Computed values

dissociative electron ionisation of an isolated PH2(SH) molecule into PH(SH)⁺, atomic hydrogen and 2 outgoing electrons by PBE0-D3(BJ)//ωB97X-D3(BJ) (remark: not checked against measurements) => thermochemical threshold E_th(0 K) 11.30 eV
Ga(NH2)2⁺ + NH2⁻ channel in the electron-impact ion-pair dissociation of gas-phase Ga(NH2)3 by ωB97M-V//ωB97X-D3(BJ) (remark: not checked against measurements) => thermochemical threshold E_th(0 K) 9.73 eV
gas-phase dissociative ionization e⁻ + GeEtCl2 → GeCl2⁺ + C2H5 + 2 e⁻ by ωB97M-V//ωB97X-D3(BJ) (remark: not checked against measurements) => thermochemical threshold E_th(0 K) 11.24 eV
the gas-phase ion-pair formation e⁻ + SiCpH3 → SiCpH2⁺ + H⁻ + e⁻ by PBE0-D3(BJ)//ωB97X-D3(BJ) (remark: not checked against measurements) => thermochemical threshold E_th(0 K) 9.20 eV
GaCl⁻ formation from gaseous GaCl(PH3) by electron-induced dipolar dissociation with loss of PH3⁺ by B2GP-PLYP-D3(BJ)//ωB97X-D3(BJ) (remark: not checked against measurements) => thermochemical threshold E_th(0 K) 9.69 eV
the gas-phase dissociative ionization e⁻ + AlCl(OiPr) → Al(OiPr) + Cl⁺ + 2 e⁻ by ωB97M-V//ωB97X-D3(BJ) (remark: not checked against measurements) => thermochemical threshold E_th(0 K) 15.80 eV
the gas-phase dissociative ionization e⁻ + MeSH → CH2SH + H⁺ + 2 e⁻, parent molecule: methanethiol by ωB97M-V//ωB97X-D3(BJ) (remark: not checked against measurements) => thermochemical threshold E_th(0 K) 17.46 eV
gas-phase dissociative ionization e⁻ + MoCl(PMe3)2 → Mo(PMe3)2⁺ + Cl + 2 e⁻ by ωB97M-V//ωB97X-D3(BJ) (remark: not checked against measurements) => thermochemical threshold E_th(0 K) 8.92 eV
the gas-phase ion-pair formation e⁻ + nPrSH → C2H5⁺ + CH2SH⁻ + e⁻, parent molecule: 1-propanethiol by r²SCAN-D4//ωB97X-D3(BJ) (remark: not checked against measurements) => thermochemical threshold E_th(0 K) 10.97 eV
gas-phase dissociative ionization e⁻ + Ge(NHMe)(NEtMe) → Ge(NHMe)⁺ + NEtMe + 2 e⁻ by ωB97M-V//ωB97X-D3(BJ) (remark: not checked against measurements) => thermochemical threshold E_th(0 K) 9.58 eV
the gas-phase dissociative ionization e⁻ + FeMe → Fe⁺ + CH3 + 2 e⁻ by r²SCAN-D4//ωB97X-D3(BJ) (remark: not checked against measurements; a ground state's spin is unsure) => thermochemical threshold E_th(0 K) 9.85 eV
the gas-phase dissociative ionization e⁻ + HfCl3(OCH2CF3) → HfCl2(OCH2CF3) + Cl⁺ + 2 e⁻ by B2GP-PLYP-D3(BJ)//ωB97X-D3(BJ) (remark: not checked against measurements) => thermochemical threshold E_th(0 K) 18.19 eV
gas-phase dissociative ionization e⁻ + Ru(iPrCp)2 → Ru(iPrCp)⁺ + iPrCp + 2 e⁻ by B2GP-PLYP-D3(BJ)//ωB97X-D3(BJ) (remark: not checked against measurements) => thermochemical threshold E_th(0 K) 11.73 eV
dissociative electron attachment to gas-phase IrI yielding I⁻ and Ir by r²SCAN-D4//ωB97X-D3(BJ) (remark: not checked against measurements) => thermochemical threshold E_th(0 K) -0.25 eV
SiH3⁻ formation from Al(SiH3)3 by gas-phase DEA with loss of neutral Al(SiH3)2 by PBE0-D3(BJ)//ωB97X-D3(BJ) (remark: not checked against measurements) => thermochemical threshold E_th(0 K) 1.46 eV
the gas-phase dissociative ionization e⁻ + GaCl(PH3) → Ga(PH3) + Cl⁺ + 2 e⁻ by r²SCAN-D4//ωB97X-D3(BJ) (remark: not checked against measurements) => thermochemical threshold E_th(0 K) 17.61 eV